Computed values

According to DD-RSH-CAM, cubic CaHe2HfF6 in #225 has a theoretical energy band gap of 15.43 eV. At the GFN1-xTB (tight binding) level, tetragonal Be2SeTe in #122 ((100) biaxial strain, ε = +2.25%) shows a strain energy of 9.023 meV/atom and an average in-plane normal stress (+ tensile, − compressive) of 3.253 GPa. At the PBEsol level, monoclinic La2H2Te2SeS in #6 shows a D_calc of 5.241 g/cm3, a mean nearest-neighbour distance of 2.236 Å, a cell parameter a of 6.082 Å, a unit-cell edge length b of 4.538 Å, a cell length c of 7.417 Å and an interaxial angle β in the conventional cell of 90.45 deg. According to HSE06, rhombohedral LuNa3Br6 in #146 has a formation energy from the elements of -1.90 eV/atom.